compound, symmetry, functional, computed band-gap energy [eV], experimental value
hexagonal MgPtTeO6, "P6322, #182", HSE06, 3.91, -
Rh5Ge3, Pbam, r²SCAN, 0.00, "band gap = 0 eV (a metal, no gap)"